Ba2SrCa (space group R3m), (11-20) surface, 4.2 Å film; r2SCAN+SOC (remark: doubtful: it includes the strain energy of another functional's geometry); surface energy: 0.39 J m⁻²